Simulation summary

compound, symmetry, case, functional, remark, result
Si4CGe3, #115, "point defect V(Si)^{0} (next to 4 Ge), 64-atom simulation cell, with respect to the elemental phases", GGA-PBEsol, -, defect formation enthalpy ΔH_f 0.96 eV
CuPS, #62, "(010) facet, 3.5 Å thick film", GGA-PBEsol, -, calculated E_gap 1.20 eV
ZrV3Mo2Ge4, #38, -, LAK, doubtful: it includes the strain energy of another functional's geometry, formation enthalpy -0.23 eV atom⁻¹
Zr4BTe4, C2/m, -, r2SCAN+SOC, -, density of states within about 0.4 eV of the Fermi energy 0.343 states/eV per atom
Fe2Co3PdPt, Cm, -, GGA-PBEsol, -, "energy of mixing ΔE_mix (reference states: Fe2Co3Pt2 and Fe2Co3Pd2, both in space group C2/m) -2.145 meV atom⁻¹; isotropic Poisson ratio (VRH) 0.332; longitudinal acoustic velocity (polycrystalline average) 5.381 km/s; polycrystalline transverse sound velocity 2.698 km/s; Debye characteristic temperature from elastic data 392.4 K"
Pu2Rh2In, #127, -, GGA-PBEsol, -, net magnetization 1.96 μ_B/atom
Sc2NbZn, #123, -, HSE, "doubtful: the average over energy may be far from the value at the Fermi level itself, and can even change the other way", density of states within about 0.4 eV of the Fermi energy 0.631 states/eV per atom
MnRh5In4, #123, "(101) facet, 6.2 Å thick film", PBEsol+DMFT, -, max. long-lived d moment (PM state) 4.031 Bohr magnetons; max. instantaneous d moment 4.124 Bohr magnetons
Zr4S2Se5Te, P3m1, "As substituting for S (site 1 of 2), 1 in 6", r²SCAN, doubtful: it includes the strain energy of another functional's geometry, substitution energy 2.68 eV
PdAgO3, #65, -, r2SCAN-L, -, density of states within about 0.4 eV of the Fermi energy 0.404 states/eV per atom
Ti3PdNi2, P4/mmm, "(110) surface, 7.9 Å film", PET-OMat-S (machine-learned potential), -, γ_surf 1.59 J/m^2
CsPbTlBr6, P312, "(11-20) surface, 7.5 Å film", HSEsol+SOC, -, calculated E_gap 2.78 eV
CaCu4In8, #12, "point defect V(In)^{0} (site 4 of 4), 26-atom simulation cell, with respect to the elemental phases", BEEF-vdW, doubtful: it includes the strain energy of another functional's geometry, defect formation enthalpy ΔH_f -0.70 eV
RuPtO4, #14, -, r2SCAN+SOC, -, density of states within about 0.4 eV of the Fermi energy 0.440 states/eV per atom
PtPdSi4, #166, "(11-20) facet, 8.2 Å thick film", HSE, -, calculated E_gap 0.00 eV
KCd2F5, #71, -, r²SCAN, -, calculated smallest valence-to-conduction band gap at the same k-point 4.397 eV
Cd3ZnS3Se, #8, -, GGA-PBEsol, -, electron band mass 0.11 m0
MnPdCu4, #216, "point defect Mn(Pd)^{0}, supercell of 24 atoms", GGA-PBEsol, -, density of states within about 0.4 eV of the Fermi energy 0.536 states/eV per atom; spin polarization P close to the Fermi level -26.64 %; net μ_spin per cell 20.71 Bohr magnetons; highest spin magnetic moment among all atomic sites 3.896 Bohr magnetons
Sc4Rh2CoPd, #166, "(10-10) facet, 3.9 Å thick film", HSE, doubtful: it includes the strain energy of another functional's geometry, γ_surf 1.76 J/m^2
MgYAl, #157, "point defect Ge(Al) (next to 3 Mg and 6 Y), 1 in every 9 substituted", HSE, -, density of states within about 0.4 eV of the Fermi energy 0.321 states/eV per atom
HfZrN2, #187, "point defect C(N), 5.56% C substitution", v2-sregTM, -, density of states within about 0.4 eV of the Fermi energy 0.256 states/eV per atom
ilmenite-type NiTiO3, -, "point defect Bi(Ti), 12.5% Bi substitution", r²SCAN, not the ground state, net μ_spin per cell 15 Bohr magnetons; highest spin magnetic moment among all atomic sites 1.623 Bohr magnetons
PdNiZnIn, F-43m, "(110) surface, 8.7 Å film", r²SCAN, -, WF 4.64 eV
RbK2Cu3As2, R-3m, "neutral As vacancy, 32-atom cell", r2SCAN+rVV10, "doubtful: the moment doesn't fit the electron count, so bands are partly filled on this k-mesh", net μ_spin per cell 0.829 Bohr magnetons; highest spin magnetic moment among all atomic sites 0.032 Bohr magnetons